O4Pb3Sn [P4mm, no. 99]
functional: HSE06@PBE
theoretical band gap: 1.64 eV

TiAlAs2 [P-4m2]
functional: PBE
theoretical band gap: 0.00 eV

ordered Mg0.375Zn0.625O [Cm, no. 8], uniaxially strained by -1% along [100]
functional: PBE0@PBE
theoretical band gap: 4.10 eV

PbSi5C5Sn [P3m1], at 1 GPa
functional: rev-vdW-DF2
theoretical band gap: 0.00 eV

Zn2Ga3AlO8 [R-3m], +0.75% biaxial strain in the (0001) plane
functional: PBE0@PBE
theoretical band gap: 5.33 eV

AlBe [P-6m2, no. 187], at 8 GPa
functional: r2SCAN
theoretical band gap: 0.00 eV

alpha-Ge3N4, uniaxially strained by -1% along [0001]
functional: HSE06@PBE
theoretical band gap: 3.38 eV

HIKNa [P4mm, no. 99]
functional: r2SCAN
theoretical band gap: 4.05 eV

S5SeZn6 [P3m1, no. 156], +0.75% equibiaxial strain in (0001)
functional: HSE06@PBE
theoretical band gap: 2.73 eV

LiMnF3 [Pm-3m]
functional: LDA+U
theoretical band gap: 2.30 eV

BiSbSeTe2, two-dimensional (2D) nanosheet
functional: HSE06
theoretical band gap: 1.35 eV

AlBInN3 [Cm, no. 8]
functional: PBE
theoretical band gap: 1.81 eV

MoO9W2 [Cmmm, no. 65]
functional: HSE06@PBE
theoretical band gap: 1.83 eV

C [Ia-3, no. 206]
functional: AM05
theoretical band gap: 2.25 eV
measured: C (diamond, Fd-3m): band gap = 5.47 eV (undoped)

LiRuSn4 [I4/mcm]
functional: PBEsol
theoretical band gap: 0.00 eV

CdInNiZn [P4mm, no. 99]
functional: PBE
theoretical band gap: 0.00 eV

InN3Sc2 [Immm, no. 71], +6.75% shear deformation between [100] and [010]
functional: GLLB-SC
theoretical band gap: 2.58 eV

Ge3SiO8 [R-3]
functional: GW (G0W0@PBEsol)
theoretical band gap: 3.38 eV

Bi2SeTe2, two-dimensional (2D) nanosheet
functional: BLYP
theoretical band gap: 0.86 eV

Sb2Sn3 [Pn-3m, no. 224]
functional: r2SCAN
theoretical band gap: 0.00 eV
measured: Sb2Sn3 (phase not stated): band gap = 0 eV (a metal, no gap)

K2PtCl4 [P4/mmm]
functional: HSE06
theoretical band gap: 3.32 eV

SbSi [P-6m2, no. 187]
functional: WC
theoretical band gap: 0.00 eV

Li2NbO6P [R3, no. 146]
functional: optB88-vdW
theoretical band gap: 3.21 eV

Ni2PdSn [Fm-3m, no. 225]
functional: LDA
theoretical band gap: 0.00 eV